Computed values

* Zr7Te (space group Fm-3m): MACE-MPA-0 (machine-learned potential) compression modulus 109 GPa